Computed values

Within DFT-PBE, a neutral Ag interstitial in BaAg2Se2 [#139] (25-atom cell) is found to have a maximum host-atom displacement Δr_max of 2.279 Å. ordered Sn0.5Si0.3Ge0.2 [#160] was studied in DFT (r2SCAN), where its calculated electronic band gap equals 0.00 eV. Within PBE+D4, a (11-20)-oriented ordered Cs0.5Rb0.5H surface [#166] (8.6 Å film) (remark: doubtful: it includes the strain energy of another functional's geometry) is found to have a surface energy of 0.30 J m-2. Within hybrid DFT (HSE06), a Pt-for-Fe substitution in H2PbFe2As2O10 [#12] (16.7% Pt) (remark: not the ground state; doubtful) is found to have a calculated max. energy gap near E_F of 2.071 eV.